Computed values

Compound	Symmetry	Case	Theory	Remark	Result
zirconium carbide Zr6C5	C2/m	cell parameters taken from Ti6C5	LAK	-	density of electronic states g(E) within roughly 0.4 eV on either side of the Fermi level 0.202 states/eV per atom
Mg3Al3Sb3SO2	Cm	-	DFT (LDA)	doubtful: the cell's symmetry or starting geometry may have kept it from a lower structure	density of electronic states g(E) within roughly 0.4 eV on either side of the Fermi level 0.112 states/eV per atom
Hf3ZrGeSi	C2	-	DFT-PBEsol	-	density of electronic states g(E) within roughly 0.4 eV on either side of the Fermi level 0.507 states/eV per atom; highest zone-center phonon frequency of the computed cell 334.7 cm^-1; mixing energy relative to Hf4GeSi and Zr4GeSi in the I422 structure 1.472 meV per atom
intermetallic Ca4CuAu3Ga2	Cm	-	HSE12s	-	density of electronic states g(E) within roughly 0.4 eV on either side of the Fermi level 0.387 states/eV per atom; mixing energy relative to Ca2Cu2Ga and Ca2Au2Ga in the Immm structure -11.57 meV per atom
vanadium iron oxide VFe3O6	R3	-	BEEF-vdW	not the ground state	density of electronic states g(E) within roughly 0.4 eV on either side of the Fermi level 0.653 states/eV per atom; spin polarization near the Fermi level -90.72 %; max. atomic spin moment ms 3.853 μB; mixing energy relative to Fe2O3 and V2O3 in the R-3c structure -86.10 meV per atom
intermetallic PdNi2ZnCd2	I4mm	-	DFT-r2SCAN	-	density of electronic states g(E) within roughly 0.4 eV on either side of the Fermi level 0.390 states/eV per atom; highest zone-center phonon frequency of the computed cell 225.1 cm^-1; mixing energy relative to PdNi2Zn3 and PdNi2Cd3 in the P4/mmm structure 31.56 meV per atom
intermetallic HfCdGa2	C2/m	-	DFT-PBEsol	-	density of electronic states g(E) within roughly 0.4 eV on either side of the Fermi level 0.321 states/eV per atom; highest zone-center phonon frequency of the computed cell 197.3 cm^-1
intermetallic Sc2NiZn	P4/mmm	-	DFT-r2SCAN	-	density of electronic states g(E) within roughly 0.4 eV on either side of the Fermi level 0.637 states/eV per atom; highest zone-center phonon frequency of the computed cell 251.6 cm^-1